Simulation summary

gaseous i-C3F7OCH3, name: heptafluoroisopropyl methyl ether by binary-encounter-Bethe (BEB) theory on G0W0 levels//ωB97X-D3(BJ) (remark: not checked against measurements) -> electron-impact ionization rate coefficient (Maxwellian electrons, kT = 2 eV) 5.1e-17 m³/s, electron-impact ionization rate coefficient (Maxwellian electrons, kT = 3 eV) 7.6e-16 m³/s, electron-impact ionization rate coefficient (Maxwellian electrons, kT = 5 eV) 8.4e-15 m³/s, electron-impact ionization rate coefficient (Maxwellian electrons, kT = 10 eV) 6.7e-14 m³/s
splitting of surface-bound SiBr2Cl2 into surface-bound SiBrCl2 and one bromine adatom on the molybdenum/silicon-terminated (110) face of tetragonal MoSi2 by rev-vdW-DF2 (remark: the saddle has no imaginary mode on a rigid slab; the barrier may be too low, as DFT didn't follow the whole path) -> Si-Br distance in the transition state (breaking bond) 4.08 Å, net Bader charge on the adsorbate in the transition state -0.99 e, zero-point correction to the forward barrier 0.00 eV
bare α-quartz SiO2(0001), closed by siloxane bridges, etch step (*O)3SiF + HCl(g) → (*O)2SiClF + *OH (HCl breaking the Si-O back bond; once the site has reacted with 1 HF), 1.44 nm² cell by transition-state theory on HSE06-D3(BJ)//r2SCAN+rVV10 (remark: r2SCAN+rVV10 missed its lab check on barriers) -> log10 of the rate of crossing the barrier in s⁻¹ (from the gas at 1 Torr, per free site, 25 °C) -18.1, log10 of the rate of crossing the barrier in s⁻¹ (from the gas at 1 Torr, per free site, 250 °C) -9.4, log10 of the rate of crossing the barrier in s⁻¹ (from the gas at 1 Torr, per free site, 600 °C) -4.6, log10 of the rate constant of crossing the barrier in s⁻¹ (from the adsorbed state, 25 °C) -12.8, log10 of the rate constant of crossing the barrier in s⁻¹ (from the adsorbed state, 250 °C) -2.7
aqueous conversion of [Mn(C2H3N3)2(H2O)4]²⁺ (octahedral, sextet, ligand bound by 2 ring N, protonated at ring N ×2) to [Mn(C2H3N3)2(H2O)3]²⁺ (trigonal bipyramidal, sextet, ligand bound by 2 ring N, protonated at ring N ×2), balanced by liquid water; ligand, in any protonation state: 1,2,4-triazole by LC-ωPBE-D3(BJ)/SMD//B3LYP-D4 with no outer waters (remark: not checked against measurements) -> standard Gibbs energy change at 25 °C 14.7 kJ/mol